harmonic transition-state theory on r²SCAN+rVV10//rev-vdW-DF2 run on reaction Ru(cod)(CO)3* + O* → Ru(CO)3* + cyclo[CH(O)CH2CH2CHCHCH2CH2CH]* on Ru(0001), cod: 1,5-cyclooctadiene (remark: the same calculation in rev-vdW-DF2 missed its lab check on barriers; the barrier may be too low, as DFT didn't follow the whole path; a much lower path may exist; only an estimate, as no saddle converged) finished: log10 of the backward rate constant in s⁻¹ (300 °C, per site at unit coverages) = -16.0
RPBE + transition-state theory with a kT/h prefactor run on As3≡Ga• dangling bond near the HfO₂/GaAs(110) interface, 1.0 Å into the GaAs from interface 1, the upper (110) face of GaAs against HfO2, total charge 0, reaction: Ga• + H2 → Ga-H + H (remark: one path at one site in one model; the H2 is bound to the site; the released atom ends up bonded, not free; not checked against measurements) finished: log10 of the zero-point-corrected forward rate per second (at 125 °C) = 5.3, log10 of the zero-point-corrected forward rate per second (at 400 °C) = 8.7
PBE0-D3(BJ)//ωB97X-D3(BJ) run on gas-phase abstraction Co(tmeda)Cl2 + CH3 → Co(CH3N(CH3)CH2CHN(CH3)CH3)Cl2 + CH4, tmeda: tetramethylethylenediamine (remark: the same calculation in ωB97M-V missed its lab check on activation energies; spin-contaminated) finished: activation enthalpy at 298 K (from separated reactants, triplet path) = 24.5 kJ/mol
HSE06 on r²SCAN geometries run on amorphous InGaZnO₄, O atom (bonded to 1 In, 1 Ga and 1 Zn; 2.80 Å from the defect) at interstitial H (charge -1; as H on metal; nearest metals Zn at 1.6 Å, Zn at 1.7 Å, Ga at 2.5 Å, Ga at 2.8 Å and In at 3.5 Å) (remark: such values missed their lab check; a learned potential made the glass; usually not the lowest form at this charge; includes a lasting rearrangement of the glass) finished: quadrupole coupling C_Q of ¹⁷O = 4.92 MHz
DFT-r2SCAN run on amorphous indium gallium oxide (In:Ga = 1:5 in atomic ratio) with interstitial oxygen, at a site where it rests at charge 0 as a peroxide ion, with O bonded to Ga at 1.96 Å, Ga at 1.98 Å, and O bonded to In at 2.06 Å, In at 2.26 Å (remark: a learned potential made the glass; not checked against measurements, and a related check on crystals missed; a single hole may be bound too weakly; one site in one model) finished: transition level below conduction band (0/-1) = 1.01 eV, transition level below conduction band (-1/-2) = 1.38 eV, transition level above valence band (0/-1) = 0.91 eV, transition level above valence band (-1/-2) = 0.54 eV
ωB97M-V/SMD//B3LYP-D4 with 12 explicit outer waters run on conversion of aqueous [Cu(HO₂)(H₂O)₄]⁺ and HO₂⁻ into dissolved [Cu(HO₂)₂(H₂O)₃] plus H₂O, ligand, in any protonation state: peroxide (remark: this method missed its lab check; the method's mean absolute error on like measurements is 1.8 log units) finished: log10 of the binding constant at 25 °C = 4.5, standard Gibbs energy of reaction at 25 °C = -25.7 kJ/mol
r²SCAN+rVV10 run on Hf(MeCp)2Me(OMe) adsorbed on bare β-Mo2N(001), intact molecule, surface coverage 0.69 nm^-2 (remark: partly dissociated, with a bond stretched by over 18%; the surface is metastable, as it has a lower form; at best metastable, as a reacted form is lower in r2SCAN+rVV10) finished: shortest bond from adsorbate C to surface Mo = 2.33 Å, shortest bond from adsorbate O to surface Mo = 2.13 Å, shortest bond from adsorbate Hf to surface N = 2.13 Å, shortest bond from adsorbate H to surface Mo = 2.02 Å, largest change in Hf-C bond length on adsorption = 1.198 Å, largest change in Hf-O bond length on adsorption = 0.172 Å
r²SCAN+rVV10 run on AlN(0001), with NH2 on three in four of the top Al atoms and NH3 on the rest, carrying the product of N-H* + Mo(NtBu)2(NMe2)2 → N-Mo(NtBu)2(NMe2)* + HNMe2, reaction Mo(NtBu)2(NMe2)* + H2 → MoH(NtBu)2* + HNMe2, lateral cell area: 1.00 nm² (remark: the polar slab has an unscreened field; the precursor's own reaction is doubtful; the reference surface relaxed to a lower form) finished: H-N distance at the transition state (a bond that the reaction forms) = 1.37 Å, Mo-H distance at the transition state (a bond that the reaction forms) = 1.97 Å, H-H distance at the transition state (a bond that the reaction breaks) = 0.97 Å, Mo-N distance at the transition state (a bond that the reaction breaks) = 2.23 Å, lower bound on the transition state's imaginary frequency = 1114 cm-1, zero-point correction to the transition-state energy (relative to the separated reactants) = 0.11 eV